We ran r2SCAN-D4//ωB97X-D3(BJ) on dissociative electron attachment to gas-phase W(O)H₂ yielding H⁻ and W(O)H (remark: not checked against measurements) and found that its thermochemical threshold Eth(0 K) is 2.60 eV. When gas-phase dissociative attachment (e + W(PH₃) → PH₃ + W⁻) is calculated with B2GP-PLYP-D3(BJ)//ωB97X-D3(BJ) (remark: not checked against measurements; includes a large, rough spin-orbit shift; a ground state's spin is unsure; the neutral has a lower form), the thermochemical threshold Eth(0 K) is 0.05 eV. When the gas-phase ion-pair formation e⁻ + Hthd → thd⁺ (rearranged) + H⁻ + e⁻ (parent molecule: 2,2,6,6-tetramethyl-3,5-heptanedione (enol), thd: the neutral radical of the 2,2,6,6-tetramethyl-3,5-heptanedionato ligand) is calculated with r2SCAN-D4//ωB97X-D3(BJ) (remark: not checked against measurements), the thermochemical threshold Eth(0 K) is 9.46 eV. We ran r2SCAN-D4//ωB97X-D3(BJ) on the gas-phase dissociative ionization e⁻ + ZrF4(OMe2) → ZrF4 + Me2O⁺ + 2 e⁻ (remark: not checked against measurements) and found that its thermochemical threshold Eth(0 K) is 10.30 eV. When the gas-phase dissociative electron attachment e⁻ + MoCpBr → MoCp + Br⁻ is calculated with ωB97M-V//ωB97X-D3(BJ) (remark: not checked against measurements), the thermochemical threshold Eth(0 K) is 1.38 eV. When the gas-phase dissociative ionization e⁻ + SeMe(SH) → Se(SH)⁺ + CH3 + 2 e⁻ is calculated with PBE0-D3(BJ)//ωB97X-D3(BJ) (remark: not checked against measurements; a ground state's spin is unsure), the thermochemical threshold Eth(0 K) is 11.40 eV. We ran CCSD(T)//ωB97X-D3(BJ) on the gas-phase dissociative electron attachment e⁻ + CMe2 → CMe⁻ + CH3 (remark: not checked against measurements; a ground state's spin is unsure) and found that its thermochemical threshold Eth(0 K) is 2.98 eV. When dissociative electron attachment to gas-phase SnCl₃(NSi₂H₆) yielding Cl⁻ and SnCl₂(NSi₂H₆) is calculated with ωB97M-V//ωB97X-D3(BJ) (remark: not checked against measurements), the thermochemical threshold Eth(0 K) is 0.06 eV. When the gas-phase dissociative electron attachment e⁻ + Si(OH)3(OMe) → Si(OH)2(OMe) + OH⁻ is calculated with CCSD(T)//ωB97X-D3(BJ) (remark: not checked against measurements), the thermochemical threshold Eth(0 K) is 4.15 eV. When the gas-phase dissociative electron attachment e⁻ + ReO2(OMe) → ReO(OMe)⁻ + O is calculated with B2GP-PLYP-D3(BJ)//ωB97X-D3(BJ) (remark: not checked against measurements), the thermochemical threshold Eth(0 K) is 5.53 eV. When the gas-phase dissociative ionization e⁻ + GaMe2(vinyl) → GaMe(vinyl) + CH3⁺ + 2 e⁻ is calculated with CCSD(T)//ωB97X-D3(BJ) (remark: not checked against measurements), the thermochemical threshold Eth(0 K) is 13.11 eV. We ran B2GP-PLYP-D3(BJ)//ωB97X-D3(BJ) on the gas-phase dissociative electron attachment e⁻ + CrS → Cr + S⁻ (remark: not checked against measurements) and found that its thermochemical threshold Eth(0 K) is 0.96 eV. When the gas-phase ion-pair formation e⁻ + Si(CF3)F → SiF⁺ + CF3⁻ + e⁻ is calculated with CCSD(T)//ωB97X-D3(BJ) (remark: not checked against measurements), the thermochemical threshold Eth(0 K) is 8.62 eV. We ran PBE0-D3(BJ)//ωB97X-D3(BJ) on the dipolar dissociation (DD) channel e⁻ + InFBr₂ → Br⁻ + [InFBr]⁺ + e⁻ (gas phase) (remark: not checked against measurements) and found that its thermochemical threshold Eth(0 K) is 8.18 eV. When the dissociative (e,2e) reaction of gas-phase BrF₂ leading to neutral BrF and the F⁺ ion is calculated with CCSD(T)//ωB97X-D3(BJ) (remark: not checked against measurements), the thermochemical threshold Eth(0 K) is 18.48 eV. We ran ωB97M-V//ωB97X-D3(BJ) on the gas-phase electron-impact dissociative ionization e + HNSi → SiN⁺ + H + 2e (parent molecule: iminosilylene) (remark: not checked against measurements) and found that its thermochemical threshold Eth(0 K) is 15.22 eV. When the gas-phase dissociative ionization e⁻ + OsBr2 → OsBr + Br⁺ + 2 e⁻ is calculated with CCSD(T)//ωB97X-D3(BJ) (remark: not checked against measurements; includes a large, rough spin-orbit shift), the thermochemical threshold Eth(0 K) is 15.23 eV. When the dissociative attachment of a free electron to C₂F₅I (gas phase, products C₂F₅⁻ and I) (parent molecule: pentafluoroiodoethane) is calculated with B2GP-PLYP-D3(BJ)//ωB97X-D3(BJ) (remark: not checked against measurements), the thermochemical threshold Eth(0 K) is 0.34 eV. When the gas-phase ion-pair formation e⁻ + SnMe3(dmp) → SnMe3⁻ + dmp⁺ (rearranged) + e⁻ (dmp: 3-dimethylaminopropyl) is calculated with B2GP-PLYP-D3(BJ)//ωB97X-D3(BJ) (remark: not checked against measurements), the thermochemical threshold Eth(0 K) is 6.27 eV. When the formation of the NH₃⁺/BH₂⁻ ion pair in electron collisions with free BH₂(NH₃) molecules is calculated with PBE0-D3(BJ)//ωB97X-D3(BJ) (remark: not checked against measurements; a ground state's spin is unsure), the thermochemical threshold Eth(0 K) is 11.05 eV. When the dissociative (e,2e) reaction of gas-phase C₂F₅I leading to neutral CF₃CFI and the F⁺ ion (parent molecule: pentafluoroiodoethane) is calculated with CCSD(T)//ωB97X-D3(BJ), the thermochemical threshold Eth(0 K) is 22.18 eV. When the gas-phase electron-impact dissociative ionization e + W(OH)₂ → W(OH)⁺ + OH + 2e is calculated with CCSD(T)//ωB97X-D3(BJ) (remark: not checked against measurements; a ground state's spin is unsure), the thermochemical threshold Eth(0 K) is 12.78 eV. We ran B2GP-PLYP-D3(BJ)//ωB97X-D3(BJ) on the gas-phase dissociative electron attachment e⁻ + SiCl2(NMe3) → SiCl(NMe3)⁻ (as loosely held pieces) + Cl (remark: not checked against measurements) and found that its thermochemical threshold Eth(0 K) is 4.25 eV. We ran PBE0-D3(BJ)//ωB97X-D3(BJ) on the gas-phase dissociative electron attachment e⁻ + W(NtBu)2(NMe2) → W(NtBu)(NMe2)⁻ + NtBu (remark: not checked against measurements; a ground state's spin is unsure) and found that its thermochemical threshold Eth(0 K) is 4.77 eV.